First-principles data

1. diamond cubic Si (space group Fd3̄m, No. 227), substitutional Co atom (Co_Si), charge -2, spin 3/2, about Td symmetry, nucleus: Co with 4 Si at 2.31 Å, part of the defect and with the most spin: PBEsol on HSE06 geometries (remark: sensitive to the k-mesh) integrated spin magnetization in the atom's Voronoi volume 1.218 electrons
2. polar o-phase (Pca21) Hf₀.₅Zr₀.₅O₂ (101) film with 8 layers of metal ions and vacuum on both sides, polarization along c, alternating Hf and Zr planes, 3 O replaced by NH per 37 Å² cell on each surface: r²SCAN+rVV10 (remark: not checked against measurements; it may have no barrier to the lower form; only metastable) average bond length of 3-fold coordinated O at the negative polar surface 2.08 angstrom, average net Bader charge of O with 3 cation neighbors at the P− surface -1.31 e
3. bare β-Si3N4(0001), reaction MeOH → OMe* + H* (dissociative adsorption), cell area 1.50 nm²: rev-vdW-DF2//r²SCAN+rVV10 (remark: not checked against measurements) adsorption energy E_ads of the reactant (negative = exothermic) -1.55 eV, reaction energy ΔE (separated reactants → product) -3.24 eV, reaction energy (from the separated reactants to the product, at the best site found) -3.71 eV
4. monoclinic (P21/c) HfO2 with Y on 3.12% of the cation sites and Ta on 3.12% of the cation sites, stress-free, one quasi-random Hf30YTaO64 cell: DFT-r2SCAN (remark: not checked against measurements) shortest pseudocubic lattice parameter 5.119 angstrom, intermediate edge length of the pseudocubic cell 5.186 angstrom, maximum pseudocubic lattice parameter 5.298 angstrom
5. amorphous indium gallium zinc oxide with an atomic ratio of In:Ga:Zn = 2:1:2, O atom (bonded to 1 Ga and 3 Zn; 3.01 Å from the defect) at interstitial H (charge +1; as a hydroxyl; nearest metals Ga at 2.3 Å, Ga at 2.5 Å, Zn at 2.7 Å, Ga at 3.3 Å and In at 3.3 Å): LAK on r²SCAN geometries (remark: such values missed their lab check; a learned potential made the glass; includes a lasting rearrangement of the glass) ¹⁷O quadrupole coupling C_Q (eQV_zz/h) 2.44 MHz
6. wurtzite AlN (space group P63mc), Re on Al's site, in its lowest form at each charge: DFT-HSE06 (remark: not checked against measurements) lowest principal value of the defect elastic dipole, q = +1, Fermi energy at the valence-band maximum (expansion positive) 4.1 eV, middle eigenvalue of the elastic dipole tensor, charge state +1, EF at the valence band maximum (positive for lattice expansion) 5.6 eV, maximum eigenvalue of the elastic dipole tensor Pij for q = +1 and EF = E_VBM (positive = expansive) 6.0 eV
7. Pca2₁ HfO₂ with 6.25% Nd on cation sites, compensated by vacancies on 1.56% of O sites, σ = 0, one Hf₃₀Nd₂O₆₃ SQS supercell, coherent polarization reversal with polar/spacer layer exchange: DFT-PBEsol (remark: not checked against measurements; another path to the same state is lower) polarization reversal barrier 84.6 meV per formula unit
8. Si–H bond cleavage in Si(SiH₃)₃-H (Si cluster model) by H2O in aqueous solution, associative pathway in pure water, 3 extra explicit H2O: PBE0-D3(BJ)/SMD//B3LYP-D4 (remark: this method missed its lab check; in ωB97M-V/SMD it lies below a neighboring minimum, so is no barrier from that side) ΔG(separated reactants → TS1) for Si-O formation with 2 H transfers at 25 °C 114.2 kJ/mol
9. one Ne atom on free-standing graphene with a six-atom hole (one ring), transition-state structure for through-plane transport: RPBE-D3(0) on r²SCAN+rVV10 geometries size of the largest atomic moment that opposes the main one (in its PAW sphere) 0.53 μB, size of the largest atomic moment (in its PAW sphere) 0.53 μB
10. an isolated pair of neutral As and Ba atoms, lowest electronic state found, spin-unrestricted: scalar-relativistic r²SCAN spin-squared expectation value ⟨S²⟩ at 0.3 Å 0.76, spin-squared expectation value ⟨S²⟩ at 0.35 Å 0.75, spin-squared expectation value ⟨S²⟩ at 0.4 Å 0.75, spin-squared expectation value ⟨S²⟩ at 0.45 Å 0.75, spin-squared expectation value ⟨S²⟩ at 0.5 Å 3.75, spin-squared expectation value ⟨S²⟩ at 0.6 Å 8.76
11. surface reaction Ni(cyclo[CCHCHCHCH])(NO)_ads → Ni(NO)_ads + cyclo[CCHCHCHCH]_ads on Ni(111): RPBE//rev-vdW-DF2 (remark: this method puts whole depositions too far uphill; a ligand is bound by another atom than usual) reaction energy with each species adsorbed separately 0.97 eV
12. orthorhombic Ta₃N₅, Zn-for-Ta substitution (Zn_Ta), occupying 8f with 6 N neighbours at an average 2.09 Å: DFT-r2SCAN (remark: this charge state isn't settled) closest zinc–nitrogen distance, charge state +1 1.94 angstrom, magnitude of the Zn displacement from its lattice site for defect charge +1 0.25 angstrom, closest zinc–nitrogen distance, charge state 0 1.94 angstrom, magnitude of the Zn displacement from its lattice site for defect charge 0 0.24 angstrom
13. amorphous SiBCN with 8 at.% H (Si₂₈B₂₄N₅₄C₈H₁₀ model), one NH3 molecule: transition-state theory on r²SCAN+rVV10 (remark: not checked against measurements; the glass is a bond-switching model; for the intact gas, which may also react with the glass; uncertain by an order of magnitude or more; a real film may be far more permeable; in some cells the gas only turns or shifts at the saddle, or the barrier is only a lower bound for its path, or a lower path may be missing, or counted from a lower form of the glass) log10 of the permeation coefficient in mol/(m·s·Pa) (low-pressure limit, 200 °C, median of 5 cells) -23.0, log10 of the permeation coefficient in mol/(m·s·Pa) (low-pressure limit, 400 °C, median of 5 cells) -20.8
14. CO adsorbed on Si-terminated CoSi2(111) precovered with 8.1 O per nm², 1.12 nm² cell: optB88-vdW//rev-vdW-DF2 (remark: the same calculation in rev-vdW-DF2 missed its lab check on clean surfaces; the surface itself rearranges; the layer rearranges into a lower form than its reference; the layer has a lower arrangement that the search missed; the search may have missed a lower arrangement of the layer; may include a further rebuilding of the surface) E_ads (negative if bound) -1.13 eV, change in E_ads with respect to the pristine surface (positive = less strongly bound) 0.31 eV
15. methylated amorphous SiO₂ as a model for SiOCH, with 2.8 Si–CH₃ nm⁻² and 1.4 OH nm⁻², reaction O-H* + Ru(dmbd)(CO)3 → O-Ru(CO)3(dmbd·H)* (Ru(dmbd)(CO)3 = tricarbonyl(2,3-dimethylbutadiene)ruthenium) at a full inhibitor layer of acetic acid (bound by AcOH + OH* → C2H3O2* + H2O; 0.7 per nm²), surface cell area 1.45 nm²: r²SCAN+rVV10 (remark: not checked against measurements; one patch of a glass that a learned potential made; the slab may have a lower form) energy of the adsorbed products relative to the separated reactants 1.46 eV
16. monoclinic HfO₂ (space group P2₁/c, No. 14), Ni-for-Hf substitution (Ni_Hf), charge +2, spin 1, about C1 symmetry, nucleus: Ni with 6 O at 1.84 to 2.01 Å, part of the defect, 1.94 Å from the atom with the most spin: r²SCAN on HSE06 geometries (remark: not checked against measurements; a lower, rearranged state exists) nuclear quadrupole coupling constant e²qQ/h of ⁶¹Ni 9.31 MHz
17. Li/B co-substituted wurtzite ZnO with cation-site fractions of 8.33% Li and 8.33% B, zero pressure, one Zn₄₀Li₄B₄O₄₈ SQS, single-domain state: r²SCAN+rVV10 (remark: not checked against measurements) piezoelectric tensor component e33 1.47 C m⁻², piezoelectric tensor component e31 -0.40 C m⁻², piezoelectric tensor component e15 -0.44 C m⁻², clamped-film piezoelectric coefficient e31,f -1.09 C m⁻²
18. Mo(C₂H₅)Cl₃_ads on molybdenum (110): rev-vdW-DF2 (remark: a bond is so stretched that an adsorbate may be little more than its pieces) shortest bond between an Mo atom of the adsorbate and an Mo atom of the surface 2.54 angstrom, shortest C-Mo distance (adsorbate C, surface Mo) 2.39 angstrom, shortest H-Mo distance (adsorbate H, surface Mo) 2.00 angstrom, shortest Cl-Mo distance (adsorbate Cl, surface Mo) 2.51 angstrom, d(Mo–C) in the adsorbate 2.18 angstrom, d(C–H) in the adsorbate 1.18 angstrom
19. H atom loss from gaseous PH(CF₃) to form P(CF₃): r²SCAN-D4//ωB97X-D3(BJ) (remark: not checked against measurements) bond dissociation energy at 0 K 3.25 eV
20. B3 AlAs, interstitial W (Wᵢ): G0W0 from r²SCAN + r²SCAN relaxation energies (remark: a lower state may be missing; spin-orbit coupling matters here, and is left out; less sure for a partly filled d or f shell; not converged with the cell's size; not checked against measurements) E(1+/0) - E_VBM 1.27 eV
21. 4H-SiC, Cr-for-Si substitution (Cr_Si), 4H polytype, charge -1, spin 3/2, on the quasi-cubic site of Si, about Cs symmetry, nucleus: Si with 4 C at 1.85 to 1.91 Å, 3.12 Å from the atom with the most spin, mean of 2 alike: DD-PBE0 on HSE06 geometries integrated spin magnetization in the atom's Voronoi volume 0.015 electrons
22. an isolated pair of neutral Pd and Ag atoms, lowest electronic state found, head-on collision, by centre-of-mass energy: scalar-relativistic CCSD(T) (remark: not checked against measurements; less sure, as one determinant describes the pair poorly) closest-approach distance at 1 eV 2.047 angstrom, closest-approach distance at 30 eV 1.469 angstrom
23. B on Si's site near the interface of HfO2/SiO2 on Si0.75Ge0.25(001) strained to Si, 3.1 Å below interface 1 on the Si₀.₇₅Ge₀.₂₅ side, top SiO₂/Si₀.₇₅Ge₀.₂₅(001) interface: DFT-r2SCAN (remark: one site in one model; shallow levels aren't counted) stable charge state across the Si₀.₇₅Ge₀.₂₅ band gap -1 e
24. bare Rh(111) slab, Si atom (bonded to 2 N and 2 C) of intact adsorbed SiMe2(NMe2)2, adsorbed at an areal density of 1.01/nm²: r²SCAN ΔSCF on r²SCAN+rVV10 geometries (remark: not checked against measurements) initial-state part of the Si 2p3/2 shift (relative to Si bonded to 2 N and 2 C in gaseous SiMe2(NMe2)2, after adding the adsorbate-free surface's work function) 2.96 eV
25. gas-phase reaction Ni(guan)2 → Ni(guan) + guan, guan: N,N'-diisopropyl-2-dimethylamidoguanidinato: a collision-limit estimate on PBE0-D3(BJ) (remark: not checked against measurements; a ground state's spin is unsure) log10 k∞ (s⁻¹), upper bound, 200 °C -15.9, log10 k∞ (s⁻¹), upper bound, 300 °C -9.2, log10 k∞ (s⁻¹), upper bound, 400 °C -4.5
26. clean NiAl(110), C atom (bonded to 2 H, N and C; one of 2 alike) of intact adsorbed SiH3(NEt2), adsorbed at an areal density of 1.08/nm²: PBEsol ΔSCF on r²SCAN+rVV10 geometries (remark: not checked against measurements; the hole is probably overscreened in this small cell) core-level C 1s binding-energy shift (relative to C bonded to 2 H, N and C in gaseous SiH3(NEt2), after adding the adsorbate-free surface's work function) -0.74 eV
27. amorphous InGaZnO4 (cooled at 270 K/ps), O atom (bonded to 1 Ga and 3 Zn; 3.46 Å from the defect) at interstitial H (charge -1; as a hydroxyl; nearest metals Zn at 2.5 Å, In at 2.5 Å, In at 2.7 Å, Zn at 2.7 Å and Zn at 2.8 Å): DFT-r2SCAN (remark: such values missed their lab check; a learned potential made the glass; the structure isn't a minimum in HSE06; it may ionize in a larger cell; metals trap two of the electrons, and in HSE06 such forms are almost never as stable as charge +1; includes a lasting rearrangement of the glass) ¹⁷O quadrupole coupling C_Q (eQV_zz/h) -2.88 MHz, EFG tensor asymmetry 0.40
28. diamond-cubic Ge (space group Fd3̄m, No. 227), interstitial W (Wᵢ): r²SCAN with HSE06 band edges (remark: an unsure finite-size correction; a lower state may be missing; spin-orbit coupling matters here, and is left out; less sure for a partly filled d or f shell; this method missed its lab check) E(1+/0) - E_VBM 0.45 eV, E_CBM - E(1+/0) 0.31 eV
29. HfSiO4 (space group I41/amd), vacancy of Si, charge +1, spin 3/2, about Cs symmetry, nucleus: O with 2 Hf at 2.06 to 2.12 Å and 1 O at 2.19 Å, with the most spin: DFT-HSE06 (remark: this charge is never the stable one; a lower, rearranged state exists; the state is in doubt; the ground state is unsure) ¹⁷O A-tensor eigenvalue of smallest magnitude 24.4 MHz, ¹⁷O A-tensor eigenvalue of intermediate magnitude 24.9 MHz, ¹⁷O principal hyperfine coupling constant (largest in magnitude) -104 MHz, core-polarization contribution to the ¹⁷O isotropic hyperfine coupling constant 36.7 MHz
30. a free-standing (001) film of 8 cation layers cut from monoclinic (P21/c) ZrO2, with 2 × (O replaced by 2 F) on each face per 27 Å² cell: HSE06 on r²SCAN+rVV10 geometries (remark: this method missed its lab check; the k-mesh can miss a band edge) bulk-referenced ionization potential (average of the two surfaces) 10.18 eV
31. •Ge≡Ge3 defect near the SiO₂/Ge(001) interface, 0.7 Å into the Ge from interface 1, total charge +1, reaction: Ge-H + H in a bond of the channel → bare Ge + H2: DFT-r2SCAN (remark: one path at one site in one model; only H's modes are counted; not checked against measurements) zero-point energy contribution to the forward reaction barrier for hydrogen (¹H) -0.065 eV, ZPE correction to Ea,fwd with D in place of H -0.046 eV, change in reverse barrier height due to zero-point energy, H case -0.058 eV, change in reverse barrier height due to zero-point energy, D case -0.041 eV, reaction-energy shift from zero-point motion for ¹H -0.007 eV, ZPE correction to ΔE_rxn with D in place of H -0.005 eV
32. amorphous In-Ga-Zn oxide (In:Ga:Zn = 1:1:4), nearest metal to an H on metal at an O vacancy holding one H (charge -1; with two electrons trapped on metals): HSE06 ΔSCF on r²SCAN geometries (remark: not checked against measurements; a learned potential made the glass; without the cell's charged background, about 0.2 eV higher per unit of positive charge; most sites may ionize in a larger cell; some sites include a lasting rearrangement of the glass; most sites are probably less stable than at charge +1) mean shift in Ga 2p core-electron binding energy (ΔCEBE) across 4 sites where the atom is gallium, measured from that element's average in the defect-free film -0.01 eV, Ga 2p XPS binding-energy shift from the element's average in the defect-free film (lowest of 4 sites occupied by Ga) -0.32 eV, highest gallium 2p binding-energy shift among the 4 sites occupied by gallium, with that element's mean in the defect-free film taken as zero 0.24 eV, mean shift in Zn 2p core-electron binding energy (ΔCEBE) across 8 sites where the atom is zinc, measured from that element's average in the defect-free film 0.17 eV, Zn 2p XPS binding-energy shift from the element's average in the defect-free film (lowest of 8 sites occupied by Zn) -0.14 eV, highest zinc 2p binding-energy shift among the 8 sites occupied by zinc, with that element's mean in the defect-free film taken as zero 0.60 eV